Computed values

1. HZO (No. 7), nearest-neighbor Al_Hf–La_Zr pair, polar orthorhombic phase, Hf and Zr in alternate (001) planes, charge -1, spin 1/2, about C1 symmetry, nucleus: O with 1 Hf at 2.11 Å, 1 O at 2.11 Å and 2 Zr at 2.14 to 2.18 Å, 2.11 Å from the atom with the most spin: r2SCAN on HSE06 geometries (remark: this charge is never the stable one) ¹⁷O quadrupolar coupling constant CQ -6.10 MHz, atomic spin population (Voronoi partitioning) 0.446 electrons
2. alpha-quartz silica (No. 154), nearest-neighbor N_O–Naᵢ pair, charge +1, spin 1/2, about C1 symmetry, nucleus: O with 2 Si at 1.59 to 1.62 Å, 2.74 Å from the atom with the most spin: r2SCAN on HSE06 geometries ¹⁷O quadrupolar coupling constant CQ -4.56 MHz, atomic spin population (Voronoi partitioning) 0.015 electrons
3. baddeleyite (zirconia), nearest-neighbor Nb_Zr–Y_Zr pair, charge -1, spin 1/2, about C1 symmetry, nucleus: O with 3 Zr at 2.12 to 2.29 Å and 1 Nb at 2.20 Å, 2.2 Å from the atom with the most spin: r2SCAN on HSE06 geometries (remark: the sign means little, as η is near 1) ¹⁷O quadrupolar coupling constant CQ -1.21 MHz
4. θ-alumina (No. 12), nearest-neighbor V_O–V_O pair, charge -1, spin 1/2, on the O site with 3 Al at a mean 1.83 Å and the O site with 3 Al at a mean 1.79 Å, about C1 symmetry, nucleus: O with 4 Al at 1.79 to 2.07 Å, 2.07 Å from the atom with the most spin: r2SCAN on HSE06 geometries ¹⁷O quadrupolar coupling constant CQ -1.67 MHz, atomic spin population (Voronoi partitioning) 0.033 electrons
5. hafnium silicate (No. 141), vanadium-for-hafnium substitution, charge 0, spin 1/2, about D2d symmetry, nucleus: O with 1 Si at 1.62 Å and 2 Hf at 2.12 to 2.26 Å, 4.04 Å from the atom with the most spin, mean of 8 alike: PBEsol on HSE06 geometries (remark: the sign means little, as η is near 1) ¹⁷O quadrupolar coupling constant CQ -2.56 MHz
6. rutile TiO2 (P42/mnm), Al on Ti's site next to Ga on Ti's site, charge -1, spin 1/2, about C1 symmetry, nucleus: O with 3 Ti at 1.94 to 1.98 Å, 2.73 Å from the atom with the most spin, mean of 2 alike: r2SCAN on HSE06 geometries (remark: this charge is never the stable one) ¹⁷O quadrupolar coupling constant CQ 1.51 MHz, atomic spin population (Voronoi partitioning) 0.025 electrons
7. monoclinic HfO2 (P21/c), Sc on Hf's site next to a vacancy of O, charge +2, spin 1/2, on the O site with 3 Hf at a mean 2.08 Å, about C1 symmetry, nucleus: O with 2 Hf at 2.04 to 2.16 Å and 1 Sc at 2.10 Å, 2.53 Å from the atom with the most spin: r2SCAN on HSE06 geometries ¹⁷O quadrupolar coupling constant CQ 1.98 MHz, atomic spin population (Voronoi partitioning) 0.138 electrons
8. rock-salt magnesium oxide, point defect Zn_Mg, charge +1, spin 1/2, about D2h symmetry, nucleus: O with 6 Mg at 2.09 to 2.12 Å, 3.01 Å from the atom with the most spin, mean of 4 alike: r2SCAN on HSE06 geometries ¹⁷O quadrupolar coupling constant CQ -0.43 MHz, atomic spin population (Voronoi partitioning) 0.015 electrons
9. A-type lanthanum oxide, nearest-neighbor N_O–N_O pair, charge +2, spin 1, on the O site with 6 La at a mean 2.73 Å and the O site with 4 La at a mean 2.39 Å, about Cs symmetry, nucleus: O with 4 La at 2.36 to 2.42 Å, 3.15 Å from the atom with the most spin, mean of 2 alike: DFT-HSE06 (remark: the sign means little, as η is near 1) ¹⁷O quadrupolar coupling constant CQ 0.49 MHz, ηQ 0.99
10. IGZO (No. 10), nearest-neighbor Hf_In–Zn_Ga pair, Ga and Zn ordered in rows, charge +1, spin 1/2, on the In site with 6 O at a mean 2.19 Å, about Cs symmetry, nucleus: O with 3 Zn at 1.97 to 1.98 Å and 1 Ga at 1.99 Å, 2.65 Å from the atom with the most spin: r2SCAN on HSE06 geometries ¹⁷O quadrupolar coupling constant CQ -1.84 MHz, atomic spin population (Voronoi partitioning) 0.081 electrons
11. wurtzite ZnO (P63mc), Cu on Zn's site next to S on O's site, charge 0, spin 1/2, about Cs symmetry, nucleus: O with 4 Zn at 1.96 to 1.98 Å, 5.33 Å from the atom with the most spin, mean of 2 alike: r2SCAN on HSE06 geometries ¹⁷O quadrupolar coupling constant CQ 0.69 MHz, atomic spin population (Voronoi partitioning) 0.007 electrons
12. cubic yttrium oxide (No. 206), nearest-neighbor Ge_Y–Hᵢ pair, charge -1, spin 1/2, on the Y site with 6 O at a mean 2.28 Å, about C1 symmetry, nucleus: O with 3 Y at 2.17 to 2.24 Å, 3.18 Å from the atom with the most spin: r2SCAN on HSE06 geometries (remark: this charge is never the stable one) ¹⁷O quadrupolar coupling constant CQ 0.85 MHz, atomic spin population (Voronoi partitioning) 0.021 electrons
13. ZrSiO4 (I41/amd), N on O's site next to a vacancy of O, charge +2, spin 1/2, about Cs symmetry, nucleus: O with 1 Si at 1.63 Å and 2 Zr at 2.15 to 2.29 Å, 2.89 Å from the atom with the most spin, mean of 2 alike: r2SCAN on HSE06 geometries ¹⁷O quadrupolar coupling constant CQ -2.85 MHz, atomic spin population (Voronoi partitioning) 0.012 electrons
14. bixbyite indium oxide, nearest-neighbor Mg_In–Sn_In pair, charge +1, spin 1/2, on the In site with 6 O at a mean 2.18 Å and the In site with 6 O at a mean 2.19 Å, about C1 symmetry, nucleus: O with 1 Mg at 2.09 Å and 3 In at 2.20 to 2.25 Å, 2.55 Å from the atom with the most spin: r2SCAN on HSE06 geometries ¹⁷O quadrupolar coupling constant CQ -2.70 MHz, atomic spin population (Voronoi partitioning) 0.198 electrons
15. tetragonal germanium dioxide, point defect Rh_Ge, charge +1, spin 1, about D2h symmetry, nucleus: O with 3 Ge at 1.88 to 1.90 Å, 3.92 Å from the atom with the most spin, mean of 8 alike: r2SCAN on HSE06 geometries ¹⁷O quadrupolar coupling constant CQ 7.77 MHz, atomic spin population (Voronoi partitioning) 0.007 electrons
16. zinc-blende gallium phosphide (No. 216), nearest-neighbor O_P–Si_Ga pair, charge -1, spin 1/2, about C1 symmetry, nucleus: O with 1 Si at 1.60 Å and 1 Ga at 1.94 Å, part of the defect, 2.87 Å from the atom with the most spin: r2SCAN on HSE06 geometries (remark: this charge is never the stable one) ¹⁷O quadrupolar coupling constant CQ -6.01 MHz, atomic spin population (Voronoi partitioning) 0.033 electrons